Calculated properties

MoReS2Te2 (P-6m2)
functional: PBE+D3(BJ)
unit-cell parameter a: 3.244 angstrom
c lattice constant: 12.96 angstrom
calculated density: 8.457 g/cm³
mean NN distance: 2.563 angstrom

ZnSbBiSe (P4/nmm), under 3 GPa
functional: optB88-vdW
volume: 24.9 Å³ per atom

B$_{2}$NP (Pmm2)
functional: DFT (PBE)
effective mass of electrons: 0.67 m₀

ordered Mo$_{0.5}$W$_{0.5}$Te$_{2}$ (P-6m2)
functional: HSE06 hybrid DFT
calculated smallest direct gap: 1.171 eV

Sc$_{2}$PBr (P4/mmm)
functional: DFT (PBE)
formation energy per atom: -0.93 eV/atom

Co$_{7}$Ni (Pmm2), (001) in-plane biaxial strain of -1.5%
functional: DFT-LDA
magnetization M: 1.51 μB/atom

PdCuSnBi (P3m1)
functional: DFT (PBEsol)
volume: 20.3 Å³ per atom

TaNi$_{3}$ (Pmmn), -3.6% uniaxial strain parallel to [010]
functional: PET-OMat-S (machine-learned potential)
strain energy: 17.64 meV per atom
applied uniaxial stress (σ > 0 for tension): -13.29 GPa

ordered PbSn$_{2}$S$_{1.5}$Se$_{1.5}$ (P2/m), (001) in-plane biaxial strain of +1.6%
functional: DFT (PBEsol)
maximum distance from Sn to its first-shell neighbors: 2.949 angstrom
lattice strain perpendicular to the (001) planes: -1.723 %

TiSi (Cmmm)
functional: DFT (PBE)
volume: 14.6 Å³ per atom

YInAl2N4 (P2/m)
functional: PET-OMAD-S (machine-learned potential)
volume: 10.8 Å³ per atom

ordered Ba$_{0.5}$Sr$_{0.5}$HfO$_{3}$ (P4/mmm), (110) in-plane biaxial strain of +1%
functional: DFT (PBEsol)
lattice strain perpendicular to the (110) planes: -0.668 %

ordered Hf$_{0.4}$Zr$_{0.4}$Ti$_{0.2}$N (I4mm)
functional: DFT-LDA
calculated bandgap energy: 0.00 eV

Na4PdCrO5 (Cmcm)
functional: PBE+U
volume: 13.3 Å³ per atom

Li7Pb2 (Cmmm)
functional: rev-vdW-DF2
formation energy per atom: -0.30 eV/atom

SnSi$_{2}$ (P-3m1)
functional: GFN1-xTB (tight binding)
Hill shear modulus: 29.24 GPa
Young's modulus E in the Hill approximation: 76.78 GPa
elastic stiffness c11: 106.0 GPa
elastic stiffness c12: 46.26 GPa
elastic stiffness c13: 43.91 GPa
elastic stiffness c33: 138.4 GPa